Calculated properties

| formula | space group | method | result |
|---|---|---|---|
| AlGaInN4Y | Pm | DFT (r2SCAN) | length of lattice vector a 4.525 angstrom; lattice constant b 3.375 angstrom; unit-cell edge length c 7.070 angstrom; mass density 5.481 g/cc; average nearest-neighbour interatomic distance 1.986 angstrom; conventional unit cell angle β 90.06 deg |
| Pb3C2Ge | Imm2 | DFT (r2SCAN) | volume 22.6 A^3/atom |